Computed values

orthorhombic NiZrS2 (Pnma) by r2SCAN → net magnetic moment μ 0.0 μB/atom
tetragonal ZrFe5Pt4 (P4/m) by r2SCAN → net magnetic moment μ 1.6 μB/atom
tetragonal Li2BaAs2 (I4/mmm) by r2SCAN+rVV10 → net magnetic moment μ 0.0 μB/atom
hexagonal Sc2Ru3Os (P6_3/mmc) by r2SCAN → net magnetic moment μ 0.0 μB/atom